Simulation summary

1. Ir(1,5-cyclooctadiene)* → Ir* + 1,5-cyclooctadiene* on the Ir(100) surface, cod: 1,5-cyclooctadiene: r2SCAN+rVV10//rev-vdW-DF2 (remark: the same calculation in rev-vdW-DF2 missed its lab check; a much lower path may exist; no saddle was found on the path) barrier along the proposed path, relative to the adsorbed reactant 1.48 eV